First-principles data

gaseous Ru(OH)3, name: trihydroxoruthenium by ωB97M-V//ωB97X-D3(BJ) → energy change on structural relaxation of the cation after vertical ionization -0.29 eV
glassy InGaZnO4, O atom (bonded to 3 Ga at 1.87 to 1.93 Å), quenched structure 3, no defects by HSE06 on r2SCAN geometries (remark: such values missed their lab check; a learned potential made the glass) → ¹⁷O QCC (C_Q) 5.45 MHz
single Ga interstitial in amorphous sp² BN, +3 charge state, Fermi level at the middle of the gap, averaged over supercells using the most stable site in each by DFT-r2SCAN (remark: not checked against measurements; the glass is a bond-switching model; the glass settled further in some cells; charge or spin leaves the guest in some cells; an electronic state is unsure) → E_sol (ref. bulk Ga) 3.99 eV, E_sol (ref. free Ga atom) 1.16 eV
amorphous In-Ga-Zn-O (In:Ga:Zn = 2:3:1), O atom (bonded to 2 In, 1 Ga and 1 Zn; 2.82 Å from the defect) at interstitial H (charge +1; as a hydroxyl; nearest metals Ga at 2.4 Å, In at 2.6 Å, In at 2.9 Å, Zn at 3.0 Å and Ga at 3.1 Å) by DFT-r2SCAN (remark: not checked against measurements; a learned potential made the glass; includes a lasting rearrangement of the glass; without the cell's charged background, about 0.2 eV higher per unit of positive charge; with the core hole its sign may differ) → O 1s binding energy shift in the initial-state approximation, relative to the O mean in the pristine film 0.05 eV, O 1s binding energy shift in the initial-state approximation, relative to the same atom without the defect -0.19 eV
gaseous CuO2, name: copper dioxide by ωB97M-V//ωB97X-D3(BJ) (remark: not checked against measurements; the double hybrid and the other functionals disagree) → E(neutral) − E(anion) at the anion's equilibrium geometry 3.33 eV
gaseous Ru(O)H2⁻, doublet, anion of: dihydridooxoruthenium by r2SCAN-D4//ωB97X-D3(BJ) → change in electronic energy from doublet to quartet 0.31 eV
a-SiC:H (42 at.% H, Si40C44H60), reaction Si-C + H2O → Si-OH + H-C of one molecule with one Si-C bond, at one 1.91 Å bond picked for a low product, with the attacked Si bonded to 1 H and 3 C, and the leaving C to 1 H and 3 Si at angles of 101°, 103° and 131° to the bond by transition-state theory on r2SCAN+rVV10 (remark: not checked against measurements; the glass is a bond-switching model; no tunnelling or back reaction) → log10 prefactor (s⁻¹, incl. ZPE term, 900 °C) 12.4
bare (0001) face of ruthenium, reaction Ru(EtCp)(dmpd) → C14H19Ru* + H* (by C-H scission; Ru(EtCp)(dmpd) = (2,4-dimethylpentadienyl)(ethylcyclopentadienyl)ruthenium) at a full inhibitor layer of butylphosphonic acid (bound by BuPO3H2 → PC4H10O3* + ½ H2; 5.7 per nm²), surface cell area 1.57 nm², p = 10 Pa by transition-state theory on r2SCAN+rVV10 (remark: not checked against measurements; a surface atom is drawn up, over an unknown barrier; from a constrained structure, not a true saddle; the final products' energy is unknown; the reference layer relaxed to a lower form; with estimated vibrations) → lg(r_net / s⁻¹) per site, competing pathways excluded, T = 150 °C -87.6, lg(r_net / s⁻¹) per site, competing pathways excluded, T = 250 °C -71.1, lg(r_net / s⁻¹) per site, competing pathways excluded, T = 350 °C -59.8
the gas-phase ion-pair formation e⁻ + Bi(vinyl)3 → Bi(vinyl)2⁺ + C2H3⁻ + e⁻ by PBE0-D3(BJ)//ωB97X-D3(BJ) (remark: not checked against measurements) → thermodynamic energy threshold E_thr at 0 K 8.78 eV
baddeleyite-type hafnium oxide, H(i)–H(i) complex, charge -1, spin 1/2, about Ci symmetry, nucleus: O with 4 Hf at 2.13 to 2.28 Å, 2.73 Å from the atom with the most spin, mean of 2 alike by PBEsol on HSE06 geometries (remark: this charge is never the stable one) → isotropic ¹⁷O HFCC -2.86 MHz, oxygen-17 anisotropic hyperfine constant b, defined by A∥ = a + 2b -2.65 MHz, ¹⁷O quadrupolar coupling constant CQ 0.66 MHz, atomic spin population (Voronoi partitioning) 0.024 electrons
gas-phase dissociative ionization e⁻ + BH2(iPr) → BH2⁺ + iPr + 2 e⁻ by ωB97M-V//ωB97X-D3(BJ) (remark: not checked against measurements) → thermodynamic energy threshold E_thr at 0 K 12.38 eV
slab model of the orthorhombic Pca21 ZrO2 (011) surface (free-standing, 8 cation layers), polar c axis, -3% in-plane biaxial strain, unpassivated, face labels refer to the polarization before relaxation by r2SCAN on r2SCAN+rVV10 geometries (remark: not checked against measurements; the film left that phase as it relaxed, and what it became depends on the search) → (E_slab − N·E_bulk)/(2A), with E_bulk at the same strain as the slab 1.191 J m⁻², energy relative to the unstrained bulk monoclinic (P21/c) phase 463.5 meV per cation, difference in vacuum energy level, positively poled face minus negatively poled face 0.02 eV
O vacancy in the near-interface region of amorphous HfO2 on a single WSe2 layer, 3-coordinate site (bonded to Hf) in a-HfO2, 4.2 Å away from interface 2, electron chemical potential at the single-layer WSe2 VBM, O2 molecules as reservoir by HISS (remark: one site in one model; not checked against measurements) → E_form(q = +1) 5.12 eV
substrate-free film of 6 cation layers cut parallel to (10-10) from a wurtzite-type GaN crystal (P63mc), cell: 2×1, cell area: 33 Å², H2O uptake: 2 per face per cell by r2SCAN+rVV10 (remark: not checked against measurements) → polar displacement at the film center normalized to the bulk value (along the bulk polar direction) 100 %, magnitude of the lateral cation–anion polar displacement at the film's mid-thickness 0.640 Å, magnitude of the relative cation–anion displacement along the surface normal in the middle of the slab 0.000 Å
cleavage of hydrogen from surface-bound CH3OH, with CH3O and H both staying adsorbed, on Al3Ti(110) terminated by aluminum by RPBE//rev-vdW-DF2 (remark: not checked against measurements) → reaction energy at infinite separation of the adsorbed species -0.66 eV
wurtzite Zn0.67Mg0.33O(0001) capacitor with short-circuited Pt(111) electrodes, 8 cation monolayers, chemically ordered with zigzag rows of the minor cation, single-domain state, abrupt contacts to fcc Pt strained onto the film by RPBE on r2SCAN+rVV10 geometries (remark: the same calculation in HSE06 missed its lab check; a band edge may be pinned at the Fermi level) → electron barrier height for polarization directed away from the interface 0.29 eV, electron Schottky barrier height with polarization pointing toward the interface 0.85 eV, Φp (P pointing away from the interface) 1.54 eV, depth of the valence-band maximum below the electrode Fermi level (P toward the interface) 0.97 eV